## C₁₂H₁₂CuN₁₀O₂ (space group P2₁/c)
r²SCAN+rVV10 results
net magnetization: 0.0 μ_B/atom